Task: estimate the SevenNet-0 (machine-learned potential) result for cerium lutetium potassium fluoride (CeLuK2F8) (P4/mmm).
Answer: formation energy -3.6 eV per atom

Q: What does HSE06 give for Zr2Ag2Ga3Sn intermetallic (Fmmm)?
A: The formation energy is -0.4 eV per atom.